YO (Fm-3m) | PBEsol | magnetization M 0.00 μ_B/atom
LiZrIrSn (F-43m) | r2SCAN+rVV10 | magnetization M 0.00 μ_B/atom
LiSi (lithium monosilicide) (I4$_1$/a, tetragonal) | r2SCAN | magnetization M 0.00 μ_B/atom
AuSbTe3 (R3m) | r2SCAN+D4 | magnetization M 0.00 μ_B/atom
wolframite-type manganese(II) molybdate | r2SCAN | magnetization M 0.00 μ_B/atom
Zn$_2$Si$_{15}$P$_2$S (P$\bar{4}$m2, tetragonal) | HSE06 | magnetization M 0.00 μ_B/atom
Y$_4$C$_3$Br$_4$ (P2/m, monoclinic) | r2SCAN+D4 | magnetization M 0.00 μ_B/atom
Ga2S3 (R-3m) | optB86b-vdW | magnetization M 0.00 μ_B/atom
Cd$_2$LaCsTe$_2$S$_2$ (R$\bar{3}$m, rhombohedral) | r2SCAN+rVV10 | magnetization M 0.00 μ_B/atom
SrOs3RhB4 (Pc) | r2SCAN (remark: the magnetic order is undecided) | magnetization M 0.04 μ_B/atom
GaAlTe2 (R3m) | r2SCAN+rVV10 | magnetization M 0.00 μ_B/atom
Ga$_3$BaNaN$_4$ (P2/m, monoclinic) | r2SCAN | magnetization M 0.00 μ_B/atom
InBaP (Pnma, orthorhombic) | r2SCAN | magnetization M 0.00 μ_B/atom
TiZrLaBaN$_4$ (P4mm, tetragonal) | r2SCAN+rVV10 | magnetization M 0.00 μ_B/atom
InGeSe (R$\bar{3}$m, rhombohedral) | r2SCAN+rVV10 | magnetization M 0.00 μ_B/atom
Sc$_2$(CN$_2$)$_3$ (scandium carbodiimide) (R$\bar{3}$c, rhombohedral) | r2SCAN+rVV10 | magnetization M 0.00 μ_B/atom
YNiO$_3$ (yttrium nickelate) (Pbcm, orthorhombic) | r2SCAN (remark: the magnetic order is undecided) | magnetization M 0.00 μ_B/atom
CdAg$_2$SiTe$_4$ (I$\bar{4}$2m, tetragonal) | HSE06+D3 | magnetization M 0.00 μ_B/atom
CuAgF$_5$ (P$\bar{1}$, triclinic) | r2SCAN | magnetization M 0.00 μ_B/atom
ZnHf$_2$Si$_2$As$_2$ (P$\bar{4}$m2, tetragonal) | PBEsol | magnetization M 0.00 μ_B/atom
SnPtSe$_4$ (P$\bar{3}$m1, trigonal) | HSE06+D3 | magnetization M 0.00 μ_B/atom
Ge6Sb3As (R3m) | HSE06+D3 | magnetization M 0.00 μ_B/atom
Na3C4S (Immm) | r2SCAN | magnetization M 0.00 μ_B/atom
AuSbS$_2$ (P3$_1$21, trigonal) | r2SCAN | magnetization M 0.00 μ_B/atom